When an O atom (bonded to 1 In and 3 Zn; 3.18 Å from the defect) at an O vacancy holding two H (charge +2; as one H on metal and a hydroxyl; the missing O was bonded to 2 In and 2 Zn; nearest metals Zn at 1.9 Å, Zn at 2.0 Å, In at 2.3 Å, In at 2.7 Å and Ga at 3.5 Å) in InGaZnO4 in a low-density amorphous state at 5.24 g/cm³ is calculated with DFT (r2SCAN) (remark: not checked against measurements; a learned potential made the glass; without the cell's charged background, about 0.2 eV higher per unit of positive charge; with the core hole its sign may differ), the initial-state O 1s core-level binding energy shift relative to the O average in the defect-free film is 0.44 eV and the initial-state chemical shift of the O 1s XPS binding energy from the same atom's defect-free value is 0.48 eV.
We ran ωB97M-V//ωB97X-D3(BJ) on the entrance-channel complex of the gas-phase TaF5 + SiH3 → TaF4 + SiH3F abstraction (doublet spin state) (remark: not checked against measurements; strong spin-orbit coupling is left out) and found that its relative enthalpy at 298 K (vs. separated reactants) is -15.7 kJ mol⁻¹.
We ran r2SCAN+rVV10 on a Cl atom (bonded to Mo, and to Si of the surface) of intact adsorbed MoOCl4 on dried amorphous SiO2, with strained, exposed Si and 1.4 free OH per nm² (coverage 0.69 per nm²) (remark: one small patch, and a learned potential made the glass; the surface is metastable, as it has a lower form; at best metastable, as a reacted form is lower) and found that its Cl–Mo bond length is 2.51 Å, its length of the Cl-Si bond to the substrate is 2.24 Å and its height above the topmost non-hydrogen atom of the adsorbate-free surface is 0.5 Å.
When a Sc_Al center in AlN (zero net charge) is calculated with hybrid DFT (HSE06), the nearest-neighbor Sc–N distance (3 N atoms) is 2.03 Å, the spring constant along the Sc–N axis for each of the 3 nearest N atoms is 11.2 eV/Å², the separation between scandium and its 4th closest neighboring nitrogen atom is 2.07 Å and the spring constant along the line from scandium to the 4th closest nitrogen atom is 8.5 eV/Å².
We ran CCSD(T)//ωB97X-D3(BJ) on the dipolar dissociation (DD) channel e⁻ + AsO(OH) → [OH]⁻ + [AsO]⁺ + e⁻ (gas phase) (remark: not checked against measurements) and found that its thermochemical threshold at 0 K is 10.43 eV.
We ran DD-PBE0 on HSE06 geometries on a v_Ga center in GaAs (charge 0, spin 3/2, about C3v symmetry, nucleus: Ga with 4 As at 2.45 to 2.47 Å, 2.46 Å from the atom with the most spin, mean of 3 alike) (remark: the isotropic part lacks core polarization) and found that its A_iso(⁶⁹Ga) is -10.3 MHz and its axial hyperfine coupling constant b of ⁶⁹Ga (with A∥ = a + 2b) is 2.10 MHz.
When an O vacancy holding one H in amorphous In-Ga-Zn oxide (In:Ga:Zn = 2:3:1) is calculated with DFT (r2SCAN) (remark: a learned potential made the glass; not checked against measurements; the RPA puts such levels lower in energy; some of its traps are shallow in r2SCAN, and may ionise in a larger cell), the standard deviation of the ε(+1/-1) transition level across defect sites is 0.29 eV and the standard deviation over sites of the transition level ε(+1/-1), including any exothermic hop at each charge is 0.26 eV.
When heavily doped GaAs (F-43m) with 3.7% substitution of Ga by Si ([Si] = 8.1×10²⁰ cm⁻³) (periodically repeated neutral dopants, lattice constants fixed at the undoped r2SCAN values, no SOC) is calculated with LAK on r2SCAN geometries (remark: not checked against measurements), the Fermi level relative to the conduction band minimum in the rigid-band model of the undoped host with the same number of electrons is 0.620 eV and the rigid-band DOS at E_F of the host at the same n-type carrier concentration is 5.5e+21 per eV per cm³.